dielectric-dependent PBE0 run on Mg0.7Hf0.3O1.3/1L-MoS2 (remark: a learned potential made the glass; this method failed its lab check) finished: calculated insulator gap = 5.996 eV
dielectric-dependent PBE0 run on Ta0.8Hf0.2O2.06N0.23/4H-SiC (remark: a learned potential made the glass) finished: calculated insulator gap = 5.062 eV
dielectric-dependent PBE0 run on Lu0.6Ga0.4O1.09N0.27/SiGe (remark: a learned potential made the glass; this method failed its lab check) finished: calculated insulator gap = 4.091 eV
dielectric-dependent PBE0 run on Sc0.7Al0.3O0.91N0.39/GaN (remark: a learned potential made the glass) finished: calculated insulator gap = 4.372 eV
dielectric-dependent PBE0 run on Ta0.9Sr0.1O2.35/GaAs (remark: a learned potential made the glass; this method failed its lab check) finished: calculated insulator gap = 5.734 eV
dielectric-dependent PBE0 run on amorphous Hf0.9Sr0.1O1.63N0.18 on 4H-SiC (remark: a learned potential made the glass) finished: calculated insulator gap = 5.286 eV
dielectric-dependent PBE0 run on PrTaO4/GaN (remark: a learned potential made the glass; 4f levels left out) finished: calculated insulator gap = 5.961 eV
dielectric-dependent PBE0 run on Hf0.6P0.4O2.2/GaN (remark: a learned potential made the glass) finished: calculated insulator gap = 7.571 eV
dielectric-dependent PBE0 run on Si0.9Sr0.1O1.9/GaN (remark: a learned potential made the glass) finished: calculated insulator gap = 8.521 eV
dielectric-dependent PBE0 run on amorphous Mg0.7Hf0.3O1.3 on SiGe (remark: a learned potential made the glass; this method failed its lab check) finished: calculated insulator gap = 5.998 eV
dielectric-dependent PBE0 run on Ca0.8Hf0.2O1.2/SiGe3 (remark: a learned potential made the glass; this method failed its lab check) finished: calculated insulator gap = 5.225 eV
dielectric-dependent PBE0 run on PrO1.29N0.14/4H-SiC (remark: a learned potential made the glass; 4f levels left out) finished: calculated insulator gap = 3.672 eV
dielectric-dependent PBE0 run on Mg0.9Zr0.1O1.1/4H-SiC (remark: a learned potential made the glass) finished: calculated insulator gap = 5.736 eV
dielectric-dependent PBE0 run on Hf0.8Mg0.2O1.8/1L-MoSe2 (remark: a learned potential made the glass; this method failed its lab check) finished: calculated insulator gap = 6.189 eV
dielectric-dependent PBE0 run on amorphous Sc0.5Zr0.5O1.5N0.17 on GaN (remark: a learned potential made the glass) finished: calculated insulator gap = 4.807 eV
dielectric-dependent PBE0 run on Ti0.8Er0.2O1.63N0.18/1L-MoS2 (remark: a learned potential made the glass; this method failed its lab check; 4f levels left out) finished: calculated insulator gap = 4.065 eV
dielectric-dependent PBE0 run on amorphous PrYO3 on 4H-SiC (remark: a learned potential made the glass; 4f levels left out) finished: calculated insulator gap = 5.382 eV
dielectric-dependent PBE0 run on Y0.9Hf0.1O1.13N0.28/GaN (remark: a learned potential made the glass) finished: calculated insulator gap = 3.951 eV
dielectric-dependent PBE0 run on LaPO4/Ge (remark: a learned potential made the glass; this method failed its lab check) finished: calculated insulator gap = 7.496 eV
dielectric-dependent PBE0 run on amorphous Nb0.7Al0.3O2.2 on GaN (remark: a learned potential made the glass) finished: calculated insulator gap = 5.798 eV
dielectric-dependent PBE0 run on AlSmO3/InAs (remark: a learned potential made the glass; this method failed its lab check; 4f levels left out) finished: calculated insulator gap = 6.228 eV
dielectric-dependent PBE0 run on Al0.9Si0.1O0.94N0.4/4H-SiC (remark: a learned potential made the glass) finished: calculated insulator gap = 5.611 eV
dielectric-dependent PBE0 run on Lu0.8Nb0.2O1.7/Ge (remark: a learned potential made the glass; this method failed its lab check) finished: calculated insulator gap = 5.447 eV
dielectric-dependent PBE0 run on amorphous Tm0.6B0.4O1.5 on Si (remark: a learned potential made the glass; this method failed its lab check; 4f levels left out) finished: calculated insulator gap = 6.841 eV
dielectric-dependent PBE0 run on Hf0.8Sm0.2O1.9/GaN (remark: a learned potential made the glass; 4f levels left out) finished: calculated insulator gap = 6.191 eV
dielectric-dependent PBE0 run on BaTiO3/4H-SiC (remark: a learned potential made the glass) finished: calculated insulator gap = 5.889 eV
dielectric-dependent PBE0 run on Sc0.7Ga0.3O1.5/GaN (remark: a learned potential made the glass) finished: calculated insulator gap = 5.711 eV
dielectric-dependent PBE0 run on Be2Nb2O7/Si (remark: a learned potential made the glass; this method failed its lab check) finished: calculated insulator gap = 5.556 eV
dielectric-dependent PBE0 run on Al0.5Hf0.5O1.07N0.46/GaN (remark: a learned potential made the glass) finished: calculated insulator gap = 4.772 eV
dielectric-dependent PBE0 run on Ti0.5Y0.5O1.27N0.32/4H-SiC (remark: a learned potential made the glass) finished: calculated insulator gap = 4.246 eV
dielectric-dependent PBE0 run on amorphous Sc0.9B0.1O1.5 on GaN (remark: a learned potential made the glass) finished: calculated insulator gap = 6.050 eV
dielectric-dependent PBE0 run on Ca0.8Zr0.2O1.2/GaN (remark: a learned potential made the glass) finished: calculated insulator gap = 5.333 eV